Calculated properties

Calculations on ScGaO3 in R32 with SevenNet-l3i5 (machine-learned potential) yield an elastic constant C44 of 66.62 GPa, a νH of 0.319, a vL (polycrystal) of 7.566 km/s, an aggregate shear-wave velocity VS of 3.898 km/s and a θD^el of 584.0 K.